Simulation summary

intermetallic BaPtZn3 in #107, neutral Zn vacancy (5-fold site), 25-atom cell, from the pure elements by DFT (PBEsol) -> defect formation energy 0.5 eV